DFT results

Q: What does r²SCAN+rVV10 give for the reaction B2H6(g) → BH3* + BH3(g) (dissociative adsorption; one BH3 stays on the Ge rest atom) at an adatom and the nearest rest atom (bare Ge and bare Ge) on clean Ge(111)-2×2 with adatoms (1.66 nm² cell)?
A: The zero-point correction to the adsorption energy before reaction is 0.03 eV and the zero-point correction to the reaction energy (from the separated reactants to the separated products) is -0.21 eV.

Q: What does r²SCAN+rVV10 give for the etch step COF2(g) → COF (on 1 Hf and 1 O) + F (on 1 Hf) (COF2 breaking its C-F bond) on clean m-HfO2(-111) (1.31 nm² cell)?
A: The zero-point correction to the adsorption energy before reaction is 0.04 eV and the zero-point correction to the reaction energy (from the separated reactants to the product) is 0.07 eV.

Q: What does r²SCAN+rVV10 give for the reaction Ga(C2H5)3(g) → Ga(C2H5)2* + C2H5* (dissociative adsorption) at two neighbouring rebonded atoms at a step's foot (bare Si and bare Si) on stepped Si(001)-(2×1) with rebonded SB steps, H-terminated except at the reaction site (4.73 nm² cell)?
A: The zero-point correction to the adsorption energy before reaction is -0.02 eV and the zero-point correction to the reaction energy (from the separated reactants to the product) is 0.03 eV.